Computed values

r2SCAN with a full core hole gives the O atom (of those within 4 Å) whose 1s level changes most at an O vacancy (charge 0) in amorphous Ga2O3 (remark: such values missed their lab check; a learned potential made the glass; some sites include a lasting rearrangement of the glass) a center of gravity of the O K-edge absorption from 528 to 548 eV (mean of 33 sites, 1 eV broadening, energy scale calibrated to the measured ZnO peak) of 538.79 eV, a lowest O K-edge XAS centroid among 33 sites (528–548 eV window, 1 eV broadening, aligned to the experimental peak of ZnO) of 538.25 eV, a centre of gravity of the oxygen K-edge X-ray absorption from 528 to 548 eV, with 1 eV broadening and the energy scale set by the measured ZnO peak, largest of 33 site values of 539.21 eV, an O K-edge centroid scatter (1σ, 33 sites) of 0.27 eV and a normalized first moment of the O K-edge absorption spectrum over 528–548 eV (1 eV broadening, calibrated to the measured ZnO peak, 28-site average for O bound to 3 Ga) of 538.80 eV.
r2SCAN with a full core hole gives a random O atom in amorphous In-Ga-Zn oxide (In:Ga:Zn = 5:1:3) (defect-free) (remark: such values missed their lab check; a learned potential made the glass) a site-averaged O K-edge NEXAFS centroid for the 5 atoms with a first coordination shell of 2 In and 1 Zn (528–548 eV window, 1 eV broadening, calibrated to the experimental peak position of ZnO) of 538.31 eV, a site-averaged O K-edge NEXAFS centroid for the 10 atoms with a first coordination shell of 2 In and 2 Zn (528–548 eV window, 1 eV broadening, calibrated to the experimental peak position of ZnO) of 538.47 eV, a site-averaged O K-edge NEXAFS centroid for the 8 atoms with a first coordination shell of 3 In and 1 Zn (528–548 eV window, 1 eV broadening, calibrated to the experimental peak position of ZnO) of 538.32 eV, an O K-edge XAS centroid (528–548 eV, 1 eV broadening, calibrated to the measured ZnO peak, averaged over the 3 O sites bonded to 1 In, 1 Ga and 2 Zn) of 538.39 eV and a site-averaged O K-edge NEXAFS centroid for the 3 atoms with a first coordination shell of 1 In and 3 Zn (528–548 eV window, 1 eV broadening, calibrated to the experimental peak position of ZnO) of 538.49 eV.